Calculated properties

Zn2MgSr3 (P4/mmm) was studied in r2SCAN, where its colour CIELAB (L*) equals 82, its colour CIELAB (a*) equals 0.00, its colour CIELAB (b*) equals 1 and its colour CIELAB (C*) equals 1.